DFT results

When InAlSe3 (Cc) is calculated with RPBE+D3, the E_form is -0.73 eV per atom.